According to optB88-vdW//rev-vdW-DF2, AlH(CH3)2(ads) → AlH(CH3)(ads) + CH3(ads) on RuAl(100) (Al termination, Ru precoverage 22.3 nm⁻²) (supercell area of 1.07 nm²) (remark: the same calculation in rev-vdW-DF2 missed its lab check on clean surfaces' barriers; a bond is so stretched that an adsorbate may be little more than its pieces; the program warned about an electronic state; an adsorbed state may be short-lived; it may split as it lands; the layer has a lower arrangement that the search missed; the layer is metastable; further bonds break past the saddle) has an activation energy from the adsorbed reactant of 0.07 eV.

At the optB88-vdW//rev-vdW-DF2 level, the bond scission step c-[C(CH3)(SiI2)CHCHCHCH]* → c-[C(CH3)(SiI)CHCHCHCH]* + I* on the Sc/Si termination of ScSi(010) (lattice constants c < a < b) (remark: the same calculation in rev-vdW-DF2 missed its lab check; a pose with a barely broken bond is lower; further bonds break past the saddle) shows an activation energy from the adsorbed reactant of 0.15 eV.